Computed values

With HSE06 with spin–orbit coupling, we obtain for the junction between MgSe₀.₂₅Te₀.₇₅ and MgTe, coherently strained to (001)-oriented CdTe a conduction band offset of the second layer with respect to the first layer of 0.262 eV, a valence band offset of the first layer with respect to the second layer of -0.017 eV, a calculated energy gap of the first layer of 2.689 eV and a calculated energy gap of the second layer of 2.935 eV.
Calculations on Hg0.625Cd0.375Se/Hg0.1875Zn0.8125S0.0625Te0.9375 on Zn0.1875Cd0.8125Se(001) with HSE06 with spin–orbit coupling yield a conduction band offset of the second layer with respect to the first layer of 1.560 eV, a valence band offset of the first layer with respect to the second layer of -0.418 eV, a calculated energy gap of the first layer of 0.265 eV and a calculated energy gap of the second layer of 1.407 eV.
Calculations on In0.3125Al0.6875As0.375P0.625/AlAs on GaAs(001) with HSE06 with spin–orbit coupling yield a conduction band offset of the second layer with respect to the first layer of 0.000 eV, a valence band offset of the first layer with respect to the second layer of -0.055 eV, a calculated energy gap of the first layer of 2.026 eV and a calculated energy gap of the second layer of 1.971 eV.
With HSE06 with spin–orbit coupling, we obtain for the junction between Al₀.₆₈₇₅Ga₀.₃₁₂₅As and Al₀.₅₆₂₅Ga₀.₄₃₇₅As₀.₄₃₇₅P₀.₅₆₂₅, coherently strained to (001)-oriented GaAs a conduction band offset of the second layer with respect to the first layer of -0.207 eV, a valence band offset of the first layer with respect to the second layer of 0.111 eV, a calculated energy gap of the first layer of 1.954 eV and a calculated energy gap of the second layer of 1.858 eV.
With a dielectric-dependent hybrid with spin–orbit coupling, we obtain for the junction between β-AlGaO₃ and β-Al₁.₂₅In₀.₂₅Ga₀.₅O₃, coherently strained to (001)-oriented β-Al₁.₂₅In₀.₂₅Ga₀.₅O₃ a conduction band offset of the second layer with respect to the first layer of -0.267 eV, a calculated energy gap of the first layer of 6.187 eV and a calculated energy gap of the second layer of 5.997 eV.
With HSE06 with spin–orbit coupling, we obtain for the junction between InAs and AlAs₀.₅Sb₀.₅, coherently strained to (110)-oriented In₀.₆₈₇₅Ga₀.₃₁₂₅As a conduction band offset of the second layer with respect to the first layer of 1.048 eV, a valence band offset of the first layer with respect to the second layer of 0.154 eV, a calculated energy gap of the first layer of 0.370 eV and a calculated energy gap of the second layer of 1.573 eV.
Calculations on GaAs/In0.25Ga0.75As0.6875P0.3125 on GaAs(110) with HSE06 with spin–orbit coupling yield a conduction band offset of the second layer with respect to the first layer of -0.035 eV, a valence band offset of the first layer with respect to the second layer of 0.053 eV, a calculated energy gap of the first layer of 1.304 eV and a calculated energy gap of the second layer of 1.323 eV.
With HSE06 with spin–orbit coupling, we obtain for Zn0.375Mg0.625Se0.625Te0.375/Zn0.375Cd0.625Se on InP(001) a conduction band offset of the second layer with respect to the first layer of -0.941 eV, a valence band offset of the first layer with respect to the second layer of 0.130 eV, a calculated energy gap of the first layer of 2.430 eV and a calculated energy gap of the second layer of 1.618 eV.
With HSE06 with spin–orbit coupling, we obtain for the junction between Hg₀.₁₂₅Cd₀.₈₇₅S and Cd₀.₈₁₂₅Mg₀.₁₈₇₅S, coherently strained to (001)-oriented InP a conduction band offset of the second layer with respect to the first layer of 0.400 eV, a valence band offset of the first layer with respect to the second layer of 0.197 eV, a calculated energy gap of the first layer of 1.835 eV and a calculated energy gap of the second layer of 2.433 eV.
With a dielectric-dependent hybrid with spin–orbit coupling, we obtain for the junction between Sr₀.₅Pb₀.₅HfO₃ and La₀.₅Y₀.₅ScO₃, coherently strained to (001)-oriented KNbO₃ (remark: this method failed a lab check: barrier for electrons) a conduction band offset of the second layer with respect to the first layer of 1.835 eV.
With a dielectric-dependent hybrid with spin–orbit coupling, we obtain for the junction between BaTiO₃ and CaZrO₃, coherently strained to (001)-oriented SrTiO₃ (remark: this method failed a lab check: barrier for electrons) a conduction band offset of the second layer with respect to the first layer of 2.198 eV.
Calculations on Zn0.8125Cd0.1875S0.75Se0.25/Zn0.6875Mg0.3125Se on GaAs(001) with HSE06 with spin–orbit coupling yield a conduction band offset of the second layer with respect to the first layer of 0.161 eV, a valence band offset of the first layer with respect to the second layer of -0.127 eV, a calculated energy gap of the first layer of 2.557 eV and a calculated energy gap of the second layer of 2.591 eV.
With a dielectric-dependent hybrid with spin–orbit coupling, we obtain for the junction between BiAl₀.₂₅Sc₀.₇₅O₃ and K₀.₅Na₀.₅NbO₃, coherently strained to (001)-oriented PrScO₃ (remark: this method failed a lab check: barrier for electrons) a conduction band offset of the second layer with respect to the first layer of -0.811 eV.
With HSE06 with spin–orbit coupling, we obtain for the junction between In₀.₃₁₂₅Al₀.₆₈₇₅N and In₀.₁₂₅Ga₀.₈₇₅N, coherently strained to (0001)-oriented GaN a conduction band offset of the second layer with respect to the first layer of -0.144 eV, a calculated energy gap of the first layer of 2.908 eV and a calculated energy gap of the second layer of 2.746 eV.
Calculations on the junction between Al₀.₉₃₇₅Ga₀.₀₆₂₅As and In₀.₁₈₇₅Ga₀.₈₁₂₅P₀.₈₁₂₅Sb₀.₁₈₇₅, coherently strained to (001)-oriented GaAs with HSE06 with spin–orbit coupling yield a conduction band offset of the second layer with respect to the first layer of 0.157 eV, a valence band offset of the first layer with respect to the second layer of -0.440 eV, a calculated energy gap of the first layer of 1.968 eV and a calculated energy gap of the second layer of 1.684 eV.
With HSE06 with spin–orbit coupling, we obtain for the junction between MgS₀.₆₂₅Te₀.₃₇₅ and CdS₀.₇₅Se₀.₂₅, coherently strained to (001)-oriented InP a conduction band offset of the second layer with respect to the first layer of -1.425 eV, a valence band offset of the first layer with respect to the second layer of 0.541 eV, a calculated energy gap of the first layer of 2.732 eV and a calculated energy gap of the second layer of 1.848 eV.
With HSE06 with spin–orbit coupling, we obtain for the junction between In₀.₁₈₇₅Al₀.₈₁₂₅As and In₀.₉₃₇₅Ga₀.₀₆₂₅As₀.₆₂₅P₀.₃₇₅, coherently strained to (001)-oriented InP a conduction band offset of the second layer with respect to the first layer of -0.776 eV, a valence band offset of the first layer with respect to the second layer of -0.258 eV, a calculated energy gap of the first layer of 1.753 eV and a calculated energy gap of the second layer of 0.719 eV.
With HSE06 with spin–orbit coupling, we obtain for the junction between MgSe and CdS, coherently strained to (110)-oriented CdS a conduction band offset of the second layer with respect to the first layer of -1.218 eV, a valence band offset of the first layer with respect to the second layer of -0.208 eV, a calculated energy gap of the first layer of 3.536 eV and a calculated energy gap of the second layer of 2.109 eV.
With HSE06 with spin–orbit coupling, we obtain for Zn0.5Cd0.5S/Ge on In0.625Ga0.375P(110) (remark: this method failed a lab check: barrier for electrons) a conduction band offset of the second layer with respect to the first layer of 0.104 eV.
With HSE06 with spin–orbit coupling, we obtain for the junction between GaSb and InAs, coherently strained to (001)-oriented In₀.₇₅Al₀.₂₅As a conduction band offset of the second layer with respect to the first layer of -1.016 eV, a valence band offset of the first layer with respect to the second layer of 0.644 eV, a calculated energy gap of the first layer of 0.687 eV and a calculated energy gap of the second layer of 0.316 eV. Measurements on the interface of GaSb with InAs find a conduction band offset of 0.88 eV (in size) and a valence band offset of 0.5 eV (GaSb's edge is the higher).
With HSE06 with spin–orbit coupling, we obtain for the junction between In₀.₁₈₇₅Al₀.₁₂₅Ga₀.₆₈₇₅N and Al₀.₁₈₇₅Ga₀.₈₁₂₅N, coherently strained to (0001)-oriented ZnO a conduction band offset of the second layer with respect to the first layer of 0.490 eV, a calculated energy gap of the first layer of 2.722 eV and a calculated energy gap of the second layer of 3.342 eV.
Calculations on AlAs0.8125Sb0.1875/AlAs0.9375Sb0.0625 on GaAs(001) with HSE06 with spin–orbit coupling yield a conduction band offset of the second layer with respect to the first layer of -0.006 eV, a valence band offset of the first layer with respect to the second layer of 0.249 eV, a calculated energy gap of the first layer of 1.535 eV and a calculated energy gap of the second layer of 1.778 eV.
With HSE06 with spin–orbit coupling, we obtain for GaP/AlAs0.5P0.5 on GaP(001) a conduction band offset of the second layer with respect to the first layer of -0.565 eV, a valence band offset of the first layer with respect to the second layer of 0.199 eV, a calculated energy gap of the first layer of 2.218 eV and a calculated energy gap of the second layer of 1.852 eV.
Calculations on the junction between In₀.₅Ga₀.₅As and In₀.₉₃₇₅Ga₀.₀₆₂₅As₀.₅₆₂₅P₀.₄₃₇₅, coherently strained to (001)-oriented InP with HSE06 with spin–orbit coupling yield a conduction band offset of the second layer with respect to the first layer of 0.028 eV, a valence band offset of the first layer with respect to the second layer of 0.097 eV, a calculated energy gap of the first layer of 0.652 eV and a calculated energy gap of the second layer of 0.778 eV.